DFT results

| Formula | Symmetry | Theory | Remark | Volume [Å³ per atom] |
|---|---|---|---|---|
| NbVMn2 | Cmmm, no. 65 | PBEsol | doubtful: it relaxed to a cell whose proportions differ from the given one's by over 8% | 12.7 |